DFT results

compound  symmetry  case  method  remark  principal ¹³⁹La hyperfine coupling of smallest magnitude [MHz]  intermediate-magnitude principal value of the ¹³⁹La hyperfine tensor [MHz]  largest-magnitude principal value of the ¹³⁹La hyperfine tensor [MHz]
hexagonal La2O3  P-3m1  Hf on La's site next to N on O's site, charge +1, spin 1/2, on the O site with 6 La at a mean 2.73 Å, about C1 symmetry, nucleus: La with 6 O at 2.36 to 2.77 Å and 1 N at 2.65 Å, 2.65 Å from the atom with the most spin  HSE06  this charge is never the stable one; the isotropic part lacks core polarization  102  103  223